* formation of Ga(N(CH3)2)F2 and Al(N(CH3)2)2F from GaF3 and Al(N(CH3)2)3 via gas-phase ligand exchange: r²SCAN-D4//ωB97X-D3(BJ) (remark: not checked against measurements) reaction enthalpy at 298 K -82.6 kJ/mol
* pristine anatase TiO2(001), etch step COF2(g) → COF (on 1 O and 1 Ti) + F (on 1 Ti) (COF2 breaking its C-F bond), surface area of 1.28 nm² per cell: RPBE//r²SCAN+rVV10 (remark: not checked against measurements; a barrierless path may exist; a higher saddle may lie on the way; the path starts from an adduct; the saddle covers only a later part of the step; the saddle covers only part of the step; the surface is metastable, as it has a lower form) reverse barrier 1.12 eV
* amorphous In-Ga oxide (In:Ga = 1:2), O atom (neighbours Ga at 1.82 Å (which has 5 O), Ga at 1.85 Å (4 O), In at 2.09 Å (6 O); 3.66 Å from the defect) at interstitial H (charge -1; as H on metal; nearest metals Ga at 1.5 Å, Ga at 1.9 Å, Ga at 2.8 Å, In at 3.0 Å and Ga at 3.1 Å): HSE06 ΔSCF on r²SCAN geometries (remark: not checked against measurements; a learned potential made the glass; usually not the lowest form at this charge; without the cell's charged background, about 0.2 eV higher per unit of positive charge) core-level O 1s binding-energy shift (relative to its element's mean in the defect-free film) -0.24 eV
* ferroelectric orthorhombic hafnia, magnesium-for-hafnium substitution next to a titanium-for-hafnium substitution, spin-1/2 center with charge -1 and roughly C1 symmetry: HSE06 hybrid DFT (remark: this charge is never the stable one; the electron may be partly the host's own) net spin on all the Hf atoms -0.03 electrons, net spin on all the Mg atoms -0.01 electrons, net spin on all the O atoms 1.03 electrons, net spin on all the Ti atoms 0.00 electrons
* zirconium diboride (space group No. 191), rhenium-for-zirconium substitution, chemical-potential range limited by precipitation of the pure elements or by vacancies forming spontaneously, without other compounds as competing phases: PBEsol on r²SCAN geometries (remark: not checked against measurements; may not be converged with the cell's size) solution energy (Zr-rich, Re from bulk Re) 3.91 eV, solution energy (B-rich, Re from bulk Re) 0.67 eV
* gold (space group No. 225), vacancy-mediated osmium diffusion, occupying the Au lattice site, associated with a missing Au atom: r2SCAN meta-GGA Bader charge of Os (in the lowest state) 0.29 e, magnetic moment of Os (in the lowest state) 0.96 μB, relaxation volume (in the lowest state) -9.6 Å³, shortest Os-Au distance (in the lowest state) 2.85 Å
* otherwise H-terminated 4H-SiC(000-1) with bilayer steps, reaction H(g) + F* → HF(g) (abstraction by a radical) at a surface Si atom at a step's edge, neighbouring Si site occupied by H, cell area 2.62 nm²: transition-state theory on ωB97M-V//r²SCAN+rVV10 (remark: r2SCAN+rVV10 missed its lab check on barriers) log10 of the rate of crossing the barrier in s⁻¹ (from the gas at 1 Torr, per free site, 1100 °C) -0.6, log10 of the rate of crossing the barrier in s⁻¹ (from the gas at 1 Torr, per free site, 1350 °C) 0.5, log10 of the rate of crossing the barrier in s⁻¹ (from the gas at 1 Torr, per free site, 1600 °C) 1.3
* CH3NC* → CH2NC* + H* on δ-Ni2Si(100) (b < a < c), Ni-terminated, 15.3 Si nm⁻² precoverage, in-plane cell area 1.05 nm²: harmonic transition-state theory on optB88-vdW//rev-vdW-DF2 (remark: the same calculation in rev-vdW-DF2 missed its lab check on clean surfaces' barriers; the barrier may be too high, as the path starts above the reactants' lowest state; the surface itself rearranges) log10 of the forward rate constant in s⁻¹ (200 °C) 3.1, log10 of the forward rate constant in s⁻¹ (300 °C) 4.9, log10 of the forward rate constant in s⁻¹ (400 °C) 6.1, log10 of the backward rate constant in s⁻¹ (300 °C, per site at unit coverages) 4.6
* niobium disilicide (space group No. 180), tantalum interstitial: RPBE on r²SCAN geometries (remark: not checked against measurements; it pushes an atom of Nb off its site) solution energy (against bulk Ta) 4.59 eV
* titanium (space group No. 194), vacancy-mediated iron diffusion, occupying the Ti lattice site, associated with a missing Ti atom: PBEsol on r²SCAN geometries magnetic moment of Fe (at the transition state) 1.73 μB
* Ta3N5 (amorphous), reaction Ta-N + HBr → Ta-Br + H-N of one molecule with one Ta-N bond, at one representative 2.12 Å Ta–N bond, attacked Ta coordinated by 6 N, leaving N by 4 Ta at 88°, 99° and 171° to that bond: r²SCAN on r²SCAN+rVV10 geometries (remark: the same calculation in r2SCAN+rVV10 missed its lab check on reaction energies; a learned potential made the glass; other bonds change too; the search is unsure in glasses with a metal) reaction energy (from the free gas and the empty glass, negative if favourable) 2.64 eV
* β-Si3N4(0001) with 6.0 NH2 and 6.0 NH per nm², etch step (*N)2(*NH)Si(OCH3) + HCl(g) → (*N)2(*NH)SiCl + CH3OH(g) (HCl replacing OCH3), 1.50 nm² cell: transition-state theory on RPBE//r²SCAN+rVV10 (remark: r2SCAN+rVV10 missed its lab check on barriers; a higher saddle may lie on the way; the saddle may be that of another motion) log10 of the rate of crossing the barrier in s⁻¹ (from the gas at 1 Torr, per free site, 250 °C) -10.7, log10 of the rate of crossing the barrier in s⁻¹ (from the gas at 1 Torr, per free site, 600 °C) -5.0
* gas-phase dissociation Cr(CO)4(NCMe) → Cr(CO)3(NCMe) + CO, NCMe: acetonitrile: r²SCAN-D4//ωB97X-D3(BJ) (remark: not checked against measurements) bond dissociation energy at 0 K 1.44 eV
* subsurface interstitial H under the TiN(100) surface, the most weakly bound atom of an adsorbed layer of 9.8 H atoms/nm² (7 per cell), with the others left on the surface, most stable site 2.15 to 4.3 Å deep: r²SCAN+rVV10 on rescaled rev-vdW-DF2 geometries (remark: the same calculation in rev-vdW-DF2 missed its lab check on pure metals; reference state: metastable, as a structure with two adatoms bonded lies lower) energy relative to H on the surface 2.12 eV
* C vacancy near the Al2O3/4H-SiC(0001) interface, Al2O3 on C-face 4H-SiC(000-1), interface 2, 5.9 Å deep in the 4H-SiC, site with 4 Si neighbours: HSE06 hybrid DFT (remark: one site in one model; a metastable level; this method missed its lab check) transition level above valence band of 4H-SiC (0/-1) 2.85 eV, transition level below conduction band of 4H-SiC (0/-1) 0.28 eV, transition level above valence band of amorphous Al2O3 (0/-1) 5.42 eV, transition level below conduction band of amorphous Al2O3 (0/-1) 0.02 eV, transition level above valence band of 4H-SiC (-1/-2) 2.78 eV, transition level below conduction band of 4H-SiC (-1/-2) 0.35 eV
* amorphous oxide with a metal composition of In:Ga:Zn = 4:1:1, O atom (bonded to 3 In and 1 Zn; 2.95 Å from the defect) at an O vacancy holding one H (charge -1; as H on metal; the missing O was bonded to 1 In and 2 Ga; nearest metals Ga at 1.6 Å, In at 1.7 Å, Ga at 2.1 Å, In at 3.5 Å and In at 3.6 Å): LAK on r²SCAN geometries (remark: such values missed their lab check; a learned potential made the glass; it may ionize in a larger cell; metals trap two of the electrons, and in HSE06 such forms are almost never as stable as charge +1) quadrupole coupling C_Q of ¹⁷O 2.57 MHz